Computed values

Within harmonic transition-state theory on rev-vdW-DF2, the reaction Ru(EtCp)2* → Ru(cyclo[C(CHCH3)CHCHCHCH])(EtCp)* + H* on Ru(0001) precovered with 5.0 H per nm² (1.59 nm² cell) (remark: this method missed its lab check on clean surfaces' barriers; the search may have missed a lower arrangement of the layer; any barrier to entering the layer is left out; may be too fast, as any rise to the separated fragments isn't counted) is found to have a log10 of the reaction probability per collision from the gas (300 °C, if the layer doesn't block it) of 0.0.
the elementary step SiH4* → SiH3* + H* on (CH3)3CN-covered Mo(110) with 2.9 preadsorbed (CH3)3CN per nm² (supercell area of 1.75 nm²) was studied in harmonic transition-state theory on rev-vdW-DF2 (remark: this method missed its lab check on clean surfaces' barriers), where its log10 of the reaction probability per collision from the gas (300 °C, if the layer doesn't block it) equals 0.0.
Within harmonic transition-state theory on r²SCAN+rVV10//rev-vdW-DF2, Me-amd loss from adsorbed Al(Me-amd)I2, giving AlI2* + Me-amd*, on Al/Co-terminated CoAl(110) (Me-amd: N,N'-dimethylacetamidinate) (remark: the same calculation in rev-vdW-DF2 missed its lab check on barriers; the energy of spin polarization is rev-vdW-DF2's; close to its periodic image, so may depend on the cell's size; only an estimate, as no saddle converged; the slab's lower magnetic state isn't used; further bonds break past the saddle) is found to have a log10 of the reaction probability per collision from the gas (300 °C) of 0.0.
Within harmonic transition-state theory on r²SCAN+rVV10//rev-vdW-DF2, the reaction Ir(EtCp)(cod)* → Ir(cod)* + (EtCp)* on Ir(111) precovered with 3.7 NH per nm² (1.61 nm² cell, cod: 1,5-cyclooctadiene) (remark: the same calculation in rev-vdW-DF2 missed its lab check on clean surfaces' barriers; the search may have missed a lower arrangement of the layer; any barrier to entering the layer is left out; the saddle is mainly another motion than the bond's breaking; may be too fast, as any rise to the separated fragments isn't counted) is found to have a log10 of the reaction probability per collision from the gas (300 °C, if the layer doesn't block it) of -4.4.
Within harmonic transition-state theory on RPBE//rev-vdW-DF2, the reaction Al(C2H5)3* → Al(C2H5)2* + C2H5* on Al/Ni-terminated NiAl(110) precovered with 2.1 CH2CHCH2 per nm² (supercell area of 0.94 nm²) (remark: only an estimate, as no saddle converged; may be too fast, as any rise to the separated fragments isn't counted) is found to have a log10 of the reaction probability per collision from the gas (300 °C, if the layer doesn't block it) of -15.7.
the elementary step C2H4* → CH2CH* + H* on CH3C-covered Rh(111) with 6.0 preadsorbed CH3C per nm² (supercell area of 1.01 nm²) was studied in harmonic transition-state theory on RPBE//rev-vdW-DF2 (remark: any barrier to entering the layer is left out), where its log10 of the reaction probability per collision from the gas (300 °C, if the layer doesn't block it) equals -12.1.
Within harmonic transition-state theory on rev-vdW-DF2, the reaction Cu(hfac)2* → Cu(CF3C(O)CC(CF3)O)(hfac)* + H* on Al-terminated θ-CuAl2(001) precovered with 15.9 Al per nm² (1.83 nm² cell, hfac: hexafluoroacetylacetonate) (remark: this method missed its lab check on clean surfaces' barriers; only an estimate, as no saddle converged; may be too fast, as any rise to the separated fragments isn't counted) is found to have a log10 of the reaction probability per collision from the gas (300 °C) of 0.0.
Within harmonic transition-state theory on optB88-vdW//rev-vdW-DF2, the reaction SiH2Cl2* → SiH2Cl* + Cl* on Si-terminated C54-TiSi2(111) precovered with 10.3 Cl per nm² (supercell area of 1.36 nm²) (remark: the same calculation in rev-vdW-DF2 missed its lab check on clean surfaces' barriers; the layer has a lower arrangement that the search missed; the surface itself rearranges; counts from the reactant's rearranged layer; may include a further rebuilding of the surface; only an estimate, as no saddle converged) is found to have a log10 of the reaction probability per collision from the gas (300 °C, if the layer doesn't block it) of -31.4.
the fragmentation of adsorbed SiH4 into adsorbed SiH3 and one hydrogen adatom on the Si-terminated (112) face of tetragonal MoSi2 with silicon predeposited at an areal density of 16.9 atoms/nm² (supercell area of 1.24 nm²) was studied in harmonic transition-state theory on r²SCAN+rVV10//rev-vdW-DF2 (remark: the same calculation in rev-vdW-DF2 missed its lab check on clean surfaces' barriers; the layer has a lower arrangement that the search missed; the surface itself rearranges; counts from the reactant's rearranged layer), where its log10 of the reaction probability per collision from the gas (300 °C) equals -3.2.
AlFI2(ads) → AlFI(ads) + I(ads) on RhAl(110) with mixed Al/Rh termination was studied in harmonic transition-state theory on r²SCAN+rVV10//rev-vdW-DF2 (remark: the same calculation in rev-vdW-DF2 missed its lab check on barriers), where its log10 of the reaction probability per collision from the gas (300 °C) equals 0.0.